germanium, pair made of a N substitutional and a Sn substitutional, net magnetization 0 μB (q = +1), 1 μB (q = 0) by DD-r2SCAN (remark: depends on the cell's size; such values missed their lab check) => FWHM at 0 K of the luminescence from electron capture by a centre of charge +1 0.05 eV, luminescence band width at 0 K for capture of a hole by the defect with charge 0 0.06 eV
the reaction SiH2Cl2* → SiHCl2* + H* on Co/Si-terminated CoSi(100) precovered with 1.9 (EtCp) per nm², 1.56 nm² cell by rev-vdW-DF2 (remark: this method missed its lab check on clean surfaces' barriers) => reverse barrier height, Eb,rev, from products at infinite separation on the surface 0.05 eV, apparent activation energy relative to the gas-phase reactant -1.54 eV